Calculated properties

At the r²SCAN-D4//ωB97X-D3(BJ) level, the gas-phase ion-pair formation e⁻ + SiH3(NHtBu) → SiH3⁻ + NHtBu⁺ (rearranged) + e⁻ (remark: not checked against measurements) shows an Eth (thermochemical, 0 K) of 7.53 eV.
According to HSE06-D3(BJ)//r²SCAN+rVV10, the etch step *HfCl + HCl(g) → *HfCl-Cl + H (on 1 O) (HCl splitting its H-Cl bond; once the site has reacted with 1 HCl) on m-HfO2(-111), clean surface (1.31 nm² slab cell) (remark: not checked against measurements; other bonds change too; the product isn't quite the equation's) has an energy of reaction, separated reactants to product of -1.05 eV.